DFT results

crystal; symmetry; system; theory; result
ilmenite-type CoTiO3; -; -; DFT (PBEsol); lowest optical phonon at the zone centre (negative if imaginary) 118.0 cm⁻¹
Hf4ZrS9Te; P3m1; ε_[11-20] = -1.5%, uniaxial; rVV10; lowest optical phonon at the zone centre (negative if imaginary) 12.71 cm⁻¹
AuGeP2; I-42d; -; DFT (r2SCAN); energy of formation -0.01 eV per atom
ordered Li3Sb0.5As0.5; P4/nmm; superlattice with 2/2 periodicity; PET-MAD-S 1.6+D3(BJ) (machine-learned potential); "shear modulus (Hill average) 32.52 GPa; Young's modulus (Hill average) 75.92 GPa; Poisson's ratio (Hill average) 0.167; longitudinal speed of sound in a polycrystal 5.002 km/s; transverse speed of sound in a polycrystal 3.162 km/s; elastic Debye temperature 418.1 K"